DFT results

PBEsol ΔSCF on r2SCAN+rVV10 geometries predicts that an N atom (in C6H16MoN3; bonded to H and Mo; accepting an H bond from O) of the adsorbed product of the step O-Mo(NtBu)2(NMe2)* → O-Mo(NtBu)(NMe2)(NH)* + Me2C=CH2 (earlier: Mo(NtBu)2(NMe2)2 binds at O-H and loses NMe2 as HNMe2) on SiO2(101) (α-cristobalite, single SiOH: 4.9 nm⁻²) (coverage 0.61 per nm²) (remark: not checked against measurements; the product may have lower forms) has a core-level N 1s binding-energy shift (relative to N bonded to C and Mo in gaseous Mo(NtBu)2(NMe2)2) of 0.70 eV.